{"compound": "Cu3Al", "space_group": "Pmmn", "system": "Cu vacancy, site of multiplicity 4 and symmetry m.., with the a axis shorter than b", "method": "PBEsol + dilute-defect thermodynamics", "remark": "the same calculation in r2SCAN missed its lab check on diffusion in compounds", "effective (Arrhenius) formation energy at 300 °C (stoichiometric crystal) [eV]": 1.07, "effective (Arrhenius) formation energy at 300 °C (0.2 at.% excess Al) [eV]": 0.98, "effective (Arrhenius) formation energy at 300 °C (0.2 at.% excess Cu) [eV]": 1.17}
{"compound": "ZrAl", "space_group": "Cmcm, No. 63", "system": "Zr-on-Al antisite defect", "method": "RPBE + dilute-defect thermodynamics", "remark": "not checked against measurements", "effective (Arrhenius) formation energy at 300 °C (stoichiometric crystal) [eV]": 1.21, "effective (Arrhenius) formation energy at 300 °C (0.2 at.% excess Al) [eV]": 2.42, "effective (Arrhenius) formation energy at 300 °C (0.2 at.% excess Zr) [eV]": 0.00}
{"compound": "Mo5Si3", "space_group": "I4/mcm, No. 140", "system": "Si-on-Mo antisite defect, on the 16-fold Wyckoff site (m..)", "method": "RPBE + dilute-defect thermodynamics", "remark": "not checked against measurements", "effective (Arrhenius) formation energy at 300 °C (stoichiometric crystal) [eV]": 2.25, "effective (Arrhenius) formation energy at 300 °C (0.2 at.% excess Mo) [eV]": 3.26, "effective (Arrhenius) formation energy at 300 °C (0.2 at.% excess Si) [eV]": 0.67}
{"compound": "CuAl2", "space_group": "I4/mcm, No. 140", "system": "Al monovacancy", "method": "RPBE + dilute-defect thermodynamics", "remark": "the same calculation in r2SCAN missed its lab check on diffusion in compounds", "effective (Arrhenius) formation energy at 300 °C (stoichiometric crystal) [eV]": 1.14, "effective (Arrhenius) formation energy at 300 °C (0.2 at.% excess Al) [eV]": 1.34, "effective (Arrhenius) formation energy at 300 °C (0.2 at.% excess Cu) [eV]": 0.95}
{"compound": "Rh2Si", "space_group": "Pnma, No. 62", "system": "Si-on-Rh antisite defect, site with mult. 4 and site symm. .m., lowest in energy of those found", "method": "r2SCAN + dilute-defect thermodynamics", "remark": "not checked against measurements", "effective (Arrhenius) formation energy at 300 °C (stoichiometric crystal) [eV]": 2.72, "effective (Arrhenius) formation energy at 300 °C (0.2 at.% excess Rh) [eV]": 4.14, "effective (Arrhenius) formation energy at 300 °C (0.2 at.% excess Si) [eV]": -0.01}
{"compound": "Al3Ta", "space_group": "I4/mmm, No. 139", "system": "Al interstitial, aluminum split-interstitial pair centered on an aluminum lattice site, approx. ⟨001⟩-oriented, Strukturbericht D0_22", "method": "r2SCAN + dilute-defect thermodynamics", "remark": "not checked against measurements", "effective (Arrhenius) formation energy at 300 °C (stoichiometric crystal) [eV]": 4.12, "effective (Arrhenius) formation energy at 300 °C (0.2 at.% excess Al) [eV]": 3.65, "effective (Arrhenius) formation energy at 300 °C (0.2 at.% excess Ta) [eV]": 4.47}
{"compound": "Ni3Si", "space_group": "Pm-3m", "system": "Ni on Si's site", "method": "PBEsol + dilute-defect thermodynamics", "remark": "not checked against measurements; uses lower magnetic states in which it wasn't relaxed", "effective (Arrhenius) formation energy at 300 °C (stoichiometric crystal) [eV]": 1.18, "effective (Arrhenius) formation energy at 300 °C (0.2 at.% excess Ni) [eV]": 0.00, "effective (Arrhenius) formation energy at 300 °C (0.2 at.% excess Si) [eV]": 2.37}
{"compound": "Al3Sc", "space_group": "Pm-3m, No. 221", "system": "Al interstitial, two Al atoms sharing one Al site, pair axis roughly ∥ ⟨100⟩", "method": "PBEsol + dilute-defect thermodynamics", "remark": "not checked against measurements", "effective (Arrhenius) formation energy at 300 °C (stoichiometric crystal) [eV]": 3.25, "effective (Arrhenius) formation energy at 300 °C (0.2 at.% excess Al) [eV]": 2.82, "effective (Arrhenius) formation energy at 300 °C (0.2 at.% excess Sc) [eV]": 3.66}
{"compound": "CaSi2", "space_group": "R-3m, No. 166", "system": "Si interstitial, two Si atoms sharing one Si site, pair axis roughly ∥ ⟨010⟩", "method": "r2SCAN + dilute-defect thermodynamics", "remark": "not checked against measurements", "effective (Arrhenius) formation energy at 300 °C (stoichiometric crystal) [eV]": 2.41, "effective (Arrhenius) formation energy at 300 °C (0.2 at.% excess Ca) [eV]": 3.40, "effective (Arrhenius) formation energy at 300 °C (0.2 at.% excess Si) [eV]": 1.92}
{"compound": "Al2La", "space_group": "Fd-3m, No. 227", "system": "Al monovacancy", "method": "PBEsol + dilute-defect thermodynamics", "remark": "the same calculation in r2SCAN missed its lab check on diffusion in compounds", "effective (Arrhenius) formation energy at 300 °C (stoichiometric crystal) [eV]": 1.48, "effective (Arrhenius) formation energy at 300 °C (0.2 at.% excess Al) [eV]": 1.97, "effective (Arrhenius) formation energy at 300 °C (0.2 at.% excess La) [eV]": 0.83}
{"compound": "ScAl", "space_group": "Pm-3m, No. 221", "system": "scandium antisite on the aluminum site paired with aluminum interstitial, lowest-energy configuration found", "method": "r2SCAN + dilute-defect thermodynamics", "remark": "not checked against measurements", "effective (Arrhenius) formation energy at 300 °C (stoichiometric crystal) [eV]": 3.85, "effective (Arrhenius) formation energy at 300 °C (0.2 at.% excess Al) [eV]": 4.42, "effective (Arrhenius) formation energy at 300 °C (0.2 at.% excess Sc) [eV]": 3.44}
{"compound": "ZrSi2", "space_group": "Cmcm, No. 63", "system": "Zr monovacancy", "method": "RPBE + dilute-defect thermodynamics", "remark": "the same calculation in r2SCAN missed its lab check on diffusion in compounds", "effective (Arrhenius) formation energy at 300 °C (stoichiometric crystal) [eV]": 1.02, "effective (Arrhenius) formation energy at 300 °C (0.2 at.% excess Si) [eV]": -0.01, "effective (Arrhenius) formation energy at 300 °C (0.2 at.% excess Zr) [eV]": 3.05}
{"compound": "Al3Li", "space_group": "Pm-3m", "system": "interstitial Li, Li-Li dumbbell on Li's site, oriented about ⟨001⟩", "method": "PBEsol + dilute-defect thermodynamics", "remark": "not checked against measurements", "effective (Arrhenius) formation energy at 300 °C (stoichiometric crystal) [eV]": 1.95, "effective (Arrhenius) formation energy at 300 °C (0.2 at.% excess Al) [eV]": 2.00, "effective (Arrhenius) formation energy at 300 °C (0.2 at.% excess Li) [eV]": 1.91}
{"compound": "CoSi2", "space_group": "Fm-3m, No. 225", "system": "silicon antisite on the cobalt site paired with cobalt interstitial, lowest-energy configuration found", "method": "PBEsol + dilute-defect thermodynamics", "remark": "not checked against measurements", "effective (Arrhenius) formation energy at 300 °C (stoichiometric crystal) [eV]": 1.28, "effective (Arrhenius) formation energy at 300 °C (0.2 at.% excess Co) [eV]": 1.57, "effective (Arrhenius) formation energy at 300 °C (0.2 at.% excess Si) [eV]": 1.10}
{"compound": "NiSi", "space_group": "Pnma, No. 62", "system": "Ni interstitial, most stable open-site configuration found, dumbbells excluded", "method": "r2SCAN + dilute-defect thermodynamics", "remark": "not checked against measurements", "effective (Arrhenius) formation energy at 300 °C (stoichiometric crystal) [eV]": 1.34, "effective (Arrhenius) formation energy at 300 °C (0.2 at.% excess Ni) [eV]": 0.46, "effective (Arrhenius) formation energy at 300 °C (0.2 at.% excess Si) [eV]": 2.58}
{"compound": "NiAl", "space_group": "Pm-3m, No. 221", "system": "Ni monovacancy", "method": "PBEsol + dilute-defect thermodynamics", "remark": "the same calculation in r2SCAN missed its lab check on diffusion in compounds", "effective (Arrhenius) formation energy at 300 °C (stoichiometric crystal) [eV]": 0.67, "effective (Arrhenius) formation energy at 300 °C (0.2 at.% excess Al) [eV]": 0.00, "effective (Arrhenius) formation energy at 300 °C (0.2 at.% excess Ni) [eV]": 1.00}
{"compound": "Ni5Al3", "space_group": "Cmmm, No. 65", "system": "Al-on-Ni antisite defect, 2mm site, 4 equivalent positions per conventional cell, b axis longer than a", "method": "RPBE + dilute-defect thermodynamics", "remark": "not checked against measurements", "effective (Arrhenius) formation energy at 300 °C (stoichiometric crystal) [eV]": 1.40, "effective (Arrhenius) formation energy at 300 °C (0.2 at.% excess Al) [eV]": 0.98, "effective (Arrhenius) formation energy at 300 °C (0.2 at.% excess Ni) [eV]": 1.81}
{"compound": "LaSi2", "space_group": "I4_1/amd, No. 141", "system": "La monovacancy", "method": "r2SCAN + dilute-defect thermodynamics", "remark": "this method missed its lab check on diffusion in compounds", "effective (Arrhenius) formation energy at 300 °C (stoichiometric crystal) [eV]": 0.75, "effective (Arrhenius) formation energy at 300 °C (0.2 at.% excess La) [eV]": 2.26, "effective (Arrhenius) formation energy at 300 °C (0.2 at.% excess Si) [eV]": -0.01}
{"compound": "Zr4Al3", "space_group": "P6/mmm, No. 191", "system": "Al interstitial, Al-Zr dumbbell on the Zr site, approximately along ⟨120⟩", "method": "PBEsol + dilute-defect thermodynamics", "remark": "not checked against measurements", "effective (Arrhenius) formation energy at 300 °C (stoichiometric crystal) [eV]": 4.08, "effective (Arrhenius) formation energy at 300 °C (0.2 at.% excess Al) [eV]": 3.27, "effective (Arrhenius) formation energy at 300 °C (0.2 at.% excess Zr) [eV]": 4.89}
{"compound": "CoSi", "space_group": "P213", "system": "Si vacancy", "method": "r2SCAN + dilute-defect thermodynamics", "remark": "this method missed its lab check on diffusion in compounds", "effective (Arrhenius) formation energy at 300 °C (stoichiometric crystal) [eV]": 1.37, "effective (Arrhenius) formation energy at 300 °C (0.2 at.% excess Co) [eV]": 0.82, "effective (Arrhenius) formation energy at 300 °C (0.2 at.% excess Si) [eV]": 2.47}
{"compound": "Al2Lu", "space_group": "Fd-3m", "system": "interstitial Al, in an open site, not as a dumbbell, lowest such form found", "method": "r2SCAN + dilute-defect thermodynamics", "remark": "not checked against measurements", "effective (Arrhenius) formation energy at 300 °C (stoichiometric crystal) [eV]": 4.12, "effective (Arrhenius) formation energy at 300 °C (0.2 at.% excess Al) [eV]": 3.55, "effective (Arrhenius) formation energy at 300 °C (0.2 at.% excess Lu) [eV]": 4.69}
{"compound": "Al4Ca", "space_group": "I4/mmm, No. 139", "system": "Al interstitial, most stable open-site configuration found, dumbbells excluded", "method": "RPBE + dilute-defect thermodynamics", "remark": "not checked against measurements", "effective (Arrhenius) formation energy at 300 °C (stoichiometric crystal) [eV]": 1.72, "effective (Arrhenius) formation energy at 300 °C (0.2 at.% excess Al) [eV]": 1.59, "effective (Arrhenius) formation energy at 300 °C (0.2 at.% excess Ca) [eV]": 2.27}
{"compound": "CaSi", "space_group": "Cmcm, No. 63", "system": "Ca interstitial, most stable open-site configuration found, dumbbells excluded", "method": "r2SCAN + dilute-defect thermodynamics", "remark": "not checked against measurements; uses lower magnetic states in which it wasn't relaxed", "effective (Arrhenius) formation energy at 300 °C (stoichiometric crystal) [eV]": 3.86, "effective (Arrhenius) formation energy at 300 °C (0.2 at.% excess Ca) [eV]": 2.45, "effective (Arrhenius) formation energy at 300 °C (0.2 at.% excess Si) [eV]": 5.02}
{"compound": "Pt2Al3", "space_group": "P-3m1", "system": "Pt on Al's site, site of multiplicity 1 and symmetry -3m.", "method": "RPBE + dilute-defect thermodynamics", "remark": "not checked against measurements", "effective (Arrhenius) formation energy at 300 °C (stoichiometric crystal) [eV]": 2.64, "effective (Arrhenius) formation energy at 300 °C (0.2 at.% excess Al) [eV]": 4.25, "effective (Arrhenius) formation energy at 300 °C (0.2 at.% excess Pt) [eV]": 0.35}
{"compound": "Cu2Al3", "space_group": "P-3m1, No. 164", "system": "Al monovacancy, Wyckoff multiplicity 2, site symmetry 3m.", "method": "PBEsol + dilute-defect thermodynamics", "remark": "the same calculation in r2SCAN missed its lab check on diffusion in compounds", "effective (Arrhenius) formation energy at 300 °C (stoichiometric crystal) [eV]": 0.74, "effective (Arrhenius) formation energy at 300 °C (0.2 at.% excess Al) [eV]": 0.76, "effective (Arrhenius) formation energy at 300 °C (0.2 at.% excess Cu) [eV]": 0.72}
{"compound": "HfSi2", "space_group": "Cmcm, No. 63", "system": "Hf-on-Si antisite defect, site symmetry m2m, multiplicity 4, lowest of such forms found", "method": "r2SCAN + dilute-defect thermodynamics", "remark": "not checked against measurements", "effective (Arrhenius) formation energy at 300 °C (stoichiometric crystal) [eV]": 3.42, "effective (Arrhenius) formation energy at 300 °C (0.2 at.% excess Hf) [eV]": 1.53, "effective (Arrhenius) formation energy at 300 °C (0.2 at.% excess Si) [eV]": 4.36}
{"compound": "Al3Y", "space_group": "P6_3/mmc, No. 194", "system": "Y-on-Al antisite defect", "method": "r2SCAN + dilute-defect thermodynamics", "remark": "not checked against measurements", "effective (Arrhenius) formation energy at 300 °C (stoichiometric crystal) [eV]": 2.98, "effective (Arrhenius) formation energy at 300 °C (0.2 at.% excess Al) [eV]": 4.61, "effective (Arrhenius) formation energy at 300 °C (0.2 at.% excess Y) [eV]": 0.00}
{"compound": "Al3Ni", "space_group": "Pnma, No. 62", "system": "Ni-on-Al antisite defect, multiplicity 8, site-symmetry group 1", "method": "r2SCAN + dilute-defect thermodynamics", "remark": "not checked against measurements", "effective (Arrhenius) formation energy at 300 °C (stoichiometric crystal) [eV]": 1.12, "effective (Arrhenius) formation energy at 300 °C (0.2 at.% excess Al) [eV]": 2.61, "effective (Arrhenius) formation energy at 300 °C (0.2 at.% excess Ni) [eV]": 0.00}
{"compound": "Al3Hf", "space_group": "I4/mmm, No. 139", "system": "Hf interstitial, Strukturbericht D0_22, non-split, open-site interstitial, lowest E_f of those found", "method": "PBEsol + dilute-defect thermodynamics", "remark": "not checked against measurements", "effective (Arrhenius) formation energy at 300 °C (stoichiometric crystal) [eV]": 3.86, "effective (Arrhenius) formation energy at 300 °C (0.2 at.% excess Al) [eV]": 5.30, "effective (Arrhenius) formation energy at 300 °C (0.2 at.% excess Hf) [eV]": 3.06}
{"compound": "Al3Ti", "space_group": "I4/mmm, No. 139", "system": "Ti monovacancy, Strukturbericht D0_22", "method": "r2SCAN + dilute-defect thermodynamics", "remark": "this method missed its lab check on diffusion in compounds; uses lower magnetic states in which it wasn't relaxed", "effective (Arrhenius) formation energy at 300 °C (stoichiometric crystal) [eV]": 1.49, "effective (Arrhenius) formation energy at 300 °C (0.2 at.% excess Al) [eV]": 0.48, "effective (Arrhenius) formation energy at 300 °C (0.2 at.% excess Ti) [eV]": 2.49}
{"compound": "Al8Mo3", "space_group": "C2/m, No. 12", "system": "Al monovacancy, site symmetry m, multiplicity 4, lowest of such forms found, monoclinic angle β = 101°", "method": "r2SCAN + dilute-defect thermodynamics", "remark": "this method missed its lab check on diffusion in compounds; uses lower magnetic states in which it wasn't relaxed", "effective (Arrhenius) formation energy at 300 °C (stoichiometric crystal) [eV]": 2.13, "effective (Arrhenius) formation energy at 300 °C (0.2 at.% excess Al) [eV]": 2.71, "effective (Arrhenius) formation energy at 300 °C (0.2 at.% excess Mo) [eV]": 1.61}
{"compound": "Os2Al3", "space_group": "I4/mmm", "system": "interstitial Al, Al-Al dumbbell on Al's site, oriented about ⟨010⟩", "method": "r2SCAN + dilute-defect thermodynamics", "remark": "not checked against measurements; uses lower magnetic states in which it wasn't relaxed", "effective (Arrhenius) formation energy at 300 °C (stoichiometric crystal) [eV]": 5.25, "effective (Arrhenius) formation energy at 300 °C (0.2 at.% excess Al) [eV]": 4.72, "effective (Arrhenius) formation energy at 300 °C (0.2 at.% excess Os) [eV]": 5.79}